| formula | case | theory | remark | result |
|---|---|---|---|---|
| isolated Ir⁰–Tl⁰ atom pair | lowest electronic state found, head-on collision, vs. center-of-mass energy | scalar-relativistic CCSD(T) | not checked against measurements | r_min at 300 eV 1.043 Å |
| gas-phase dissociative electron attachment e⁻ + Si(NMe2)2(OiPr) → Si(NMe2)2 + OiPr⁻ | - | B2GP-PLYP-D3(BJ)//ωB97X-D3(BJ) | not checked against measurements | thermochemical onset at 0 K 1.27 eV |